{"compound": "RuNi2Cu", "space_group": "P-6m2", "method": "DFT (PBE)", "unit cell dimension a [Å]": 2.603, "length of lattice vector c [Å]": 8.220, "mass density [g/cc]": 9.709, "average nearest-neighbor distance [Å]": 2.545}